First-principles data

Q: What does TASK give for Fe₃AlSiGe (No. 123)?
A: The calculated band gap Eg is 0.00 eV.